Calculated properties

- 6-atom Pd nucleus on a Rh(111) substrate, lowest-energy flat-lying configuration: DFT-PBEsol d$_{min}$(Pd-Pd) in the cluster 2.68 Å, shortest adsorbate–Rh(surface) distance 2.60 Å, sum of the Bader charges of the cluster atoms -0.34 e, Hirshfeld net spin population N↑ − N↓ of the cluster 0.0 μB, energy to detach the cluster from the support with its shape held frozen (positive if bound) 14.71 eV
- cluster of 2 palladium atoms on an octahedrally coordinated (1T) HfS$_{2}$ monolayer, lowest-energy flat-lying configuration: r2SCAN+rVV10 d$_{min}$(Pd-Pd) in the cluster 2.75 Å, shortest adsorbate–S(surface) distance 2.32 Å, sum of the Bader charges of the cluster atoms 0.05 e, Hirshfeld net spin population N↑ − N↓ of the cluster 0.0 μB, energy to detach the cluster from the support with its shape held frozen (positive if bound) 5.49 eV
- a 6-atom Pd cluster on bare NiAl(110), lowest flat-lying form: r2SCAN+rVV10 d$_{min}$(Pd-Pd) in the cluster 2.73 Å, shortest adsorbate–Al(surface) distance 2.39 Å, sum of the Bader charges of the cluster atoms -4.00 e, Hirshfeld net spin population N↑ − N↓ of the cluster 0.0 μB, energy to detach the cluster from the support with its shape held frozen (positive if bound) 17.09 eV
- Pd_6 cluster on β-Si$_{3}$N$_{4}$(10$\bar{1}$0) with 4.5 NH$_{2}$ and 4.5 NH groups per nm², most stable three-dimensional or standing geometry: r2SCAN+rVV10 (remark: an atom lies within the surface) d$_{min}$(Pd-Pd) in the cluster 2.53 Å, shortest adsorbate–N(surface) distance 2.19 Å, sum of the Bader charges of the cluster atoms -0.30 e, Hirshfeld net spin population N↑ − N↓ of the cluster 1.9 μB, energy to detach the cluster from the support with its shape held frozen (positive if bound) 4.36 eV
- 4-atom palladium nucleus on the clean GaAs(110) surface, most stable three-dimensional or standing geometry: r2SCAN+rVV10 d$_{min}$(Pd-Pd) in the cluster 2.68 Å, shortest adsorbate–As(surface) distance 2.30 Å, sum of the Bader charges of the cluster atoms -0.79 e, Hirshfeld net spin population N↑ − N↓ of the cluster 0.0 μB, energy to detach the cluster from the support with its shape held frozen (positive if bound) 9.86 eV